DFT results

## tetragonal lithium copper gallium sulfide (LiCu3Ga4S8) [P-4]
r2SCAN results
crystal density: 4.04 g/cc
formation energy with respect to competing phases: 3 meV atom⁻¹
cohesive energy (E_coh): 3.85 eV atom⁻¹

## SrGaO [P4/nmm]
r2SCAN results
crystal density: 5.34 g/cc
cohesive energy (E_coh): 4.43 eV atom⁻¹
density of states at the Fermi energy: 0.115 per eV per atom

## tetragonal copper platinum silicide (Cu2PtSi) [I4/mcm]
r2SCAN results
crystal density: 11.39 g/cc
formation energy with respect to competing phases: 96 meV atom⁻¹
cohesive energy (E_coh): 4.78 eV atom⁻¹
density of states at the Fermi energy: 0.38 per eV per atom

## hexagonal iron gallium oxide (FeGa3O6) [P-6m2]
r2SCAN+rVV10 results
crystal density: 5.86 g/cc
formation energy with respect to competing phases: 97 meV atom⁻¹
cohesive energy (E_coh): 5.06 eV atom⁻¹

## trigonal Hf-Fe-Zn compound HfFeZn2 [P3m1]
r2SCAN results
crystal density: 10.00 g/cc
formation energy with respect to competing phases: 58 meV atom⁻¹
cohesive energy (E_coh): 3.66 eV atom⁻¹
density of states at the Fermi energy: 0.47 per eV per atom

## alpha-MgH2 [P42/mnm]
r2SCAN results
crystal density: 1.45 g/cc
formation energy with respect to competing phases: -265 meV atom⁻¹
cohesive energy (E_coh): 2.39 eV atom⁻¹
observed: density 1.45 g/cm³ (tetragonal, 298 K), cohesive energy 2.27 eV per atom

## V2SiO6 [P1]
r2SCAN+U results
crystal density: 3.86 g/cc
formation energy with respect to competing phases: 70 meV atom⁻¹

## cubic Zn4Sn5Sb6Te [F-43m]
r2SCAN+rVV10 results
crystal density: 5.71 g/cc
formation energy with respect to competing phases: 7 meV atom⁻¹
cohesive energy (E_coh): 2.83 eV atom⁻¹

## orthorhombic strontium gold oxide (Sr3Au2O4) [Pnma]
r2SCAN results
crystal density: 7.12 g/cc
formation energy with respect to competing phases: 50 meV atom⁻¹
cohesive energy (E_coh): 4.67 eV atom⁻¹

## Ag2RhHfO5 [P21]
r2SCAN results
crystal density: 8.36 g/cc
formation energy with respect to competing phases: 67 meV atom⁻¹
cohesive energy (E_coh): 5.10 eV atom⁻¹
density of states at the Fermi energy: 0.12 per eV per atom

## tetragonal TiSeF8 [I-4]
r2SCAN+rVV10 results
crystal density: 3.05 g/cc
formation energy with respect to competing phases: -1 meV atom⁻¹
cohesive energy (E_coh): 4.22 eV atom⁻¹

## orthorhombic magnesium gold arsenide (MgAuAs) [Pnma]
r2SCAN+rVV10 results
crystal density: 8.63 g/cc
formation energy with respect to competing phases: 140 meV atom⁻¹
cohesive energy (E_coh): 3.23 eV atom⁻¹
density of states at the Fermi energy: 0.02 per eV per atom

## hexagonal Ti-Fe compound TiFe2 [P63/mmc]
r2SCAN results
crystal density: 6.66 g/cc
formation energy with respect to competing phases: 5 meV atom⁻¹
cohesive energy (E_coh): 4.88 eV atom⁻¹
density of states at the Fermi energy: 0.64 per eV per atom

## C14 TiMn2
PBEsol results
crystal density: 7.17 g/cc
formation energy with respect to competing phases: -61 meV atom⁻¹
density of states at the Fermi energy: 1.36 per eV per atom

## hexagonal cobalt palladium germanide (CoPdGe) [P-62m]
r2SCAN results
crystal density: 9.61 g/cc
formation energy with respect to competing phases: 80 meV atom⁻¹
cohesive energy (E_coh): 4.45 eV atom⁻¹
density of states at the Fermi energy: 0.40 per eV per atom

## trigonal Zr-Mn-Pd compound ZrMn2Pd3 [P-3m1]
r2SCAN results
crystal density: 9.11 g/cc
formation energy with respect to competing phases: 67 meV atom⁻¹
cohesive energy (E_coh): 4.60 eV atom⁻¹
density of states at the Fermi energy: 0.30 per eV per atom

## rhombohedral Ba2Hg6Sc3CrOs4O24 [R-3]
r2SCAN+rVV10 results
crystal density: 9.57 g/cc
formation energy with respect to competing phases: 70 meV atom⁻¹
cohesive energy (E_coh): 4.97 eV atom⁻¹

## hexagonal ScAlCO [P63mc]
r2SCAN results
crystal density: 3.58 g/cc
formation energy with respect to competing phases: -36 meV atom⁻¹
cohesive energy (E_coh): 6.45 eV atom⁻¹

## Co3Ga [P63/mmc]
r2SCAN results
crystal density: 8.99 g/cc
formation energy with respect to competing phases: 82 meV atom⁻¹
cohesive energy (E_coh): 4.27 eV atom⁻¹
density of states at the Fermi energy: 1.18 per eV per atom

## trigonal copper vanadium oxide (Cu3VO3) [P-3]
r2SCAN+U results
crystal density: 6.14 g/cc
formation energy with respect to competing phases: 92 meV atom⁻¹
density of states at the Fermi energy: 0.12 per eV per atom

## monoclinic magnesium mercury oxide (MgHg3O4) [C2]
r2SCAN+rVV10 results
crystal density: 9.86 g/cc
formation energy with respect to competing phases: 21 meV atom⁻¹
cohesive energy (E_coh): 3.00 eV atom⁻¹

## YBO3 [R-3c]
r2SCAN+rVV10 results
crystal density: 4.16 g/cc
formation energy with respect to competing phases: 41 meV atom⁻¹
cohesive energy (E_coh): 7.23 eV atom⁻¹

## Ca5VP4 [P-1]
r2SCAN results
crystal density: 2.47 g/cc
formation energy with respect to competing phases: 101 meV atom⁻¹
cohesive energy (E_coh): 4.03 eV atom⁻¹
density of states at the Fermi energy: 0.12 per eV per atom

## orthorhombic manganese molybdenum nitride (MnMo3N2) [Imm2]
r2SCAN results
crystal density: 8.79 g/cc
formation energy with respect to competing phases: 115 meV atom⁻¹
cohesive energy (E_coh): 5.27 eV atom⁻¹
density of states at the Fermi energy: 0.50 per eV per atom

## triclinic gold hafnium titanium oxide (AuHfTiO5) [P-1]
r2SCAN+U results
crystal density: 8.49 g/cc
formation energy with respect to competing phases: 94 meV atom⁻¹

## hexagonal Ta [P6/mmm]
r2SCAN results
crystal density: 16.11 g/cc
cohesive energy (E_coh): 7.84 eV atom⁻¹
density of states at the Fermi energy: 0.858 per eV per atom
observed: Ta (Im-3m): density 16.4 g/cm³ (near STP), cohesive energy 186.8 kcal/mol (298 K)

## tetragonal Ni-Al-Sn compound Ni3AlSn [P4/nmm]
r2SCAN results
crystal density: 8.03 g/cc
formation energy with respect to competing phases: 93 meV atom⁻¹
cohesive energy (E_coh): 4.47 eV atom⁻¹
density of states at the Fermi energy: 0.64 per eV per atom

## rhombohedral lithium aluminum hydride (Li3Al2H4) [R-3m], without spin polarization
r2SCAN+rVV10 results
crystal density: 1.51 g/cc
cohesive energy (E_coh): 2.68 eV atom⁻¹
density of states at the Fermi energy: 0.074 per eV per atom

## SrCaAgF5 [Pmmn]
r2SCAN results
crystal density: 4.71 g/cc
formation energy with respect to competing phases: 25 meV atom⁻¹
cohesive energy (E_coh): 4.84 eV atom⁻¹

## cubic Ge3N4 [P-43m]
r2SCAN results
crystal density: 5.57 g/cc
formation energy with respect to competing phases: 184 meV atom⁻¹
cohesive energy (E_coh): 4.38 eV atom⁻¹
observed: Ge3N4 (rhombohedral, R-3): density 5.25 g/cm³ (pycnometry)

## Ti2Sn [P63/mmc]
r2SCAN results
crystal density: 6.52 g/cc
formation energy with respect to competing phases: 14 meV atom⁻¹
cohesive energy (E_coh): 4.58 eV atom⁻¹
density of states at the Fermi energy: 0.26 per eV per atom

## MnMoO4 [P-421m]
r2SCAN+U results
crystal density: 5.48 g/cc
formation energy with respect to competing phases: 53 meV atom⁻¹
density of states at the Fermi energy: 0.01 per eV per atom
observed: MnMoO4 (α, C2/m): density 4.05 g/cm³ (297 K, pycnometry)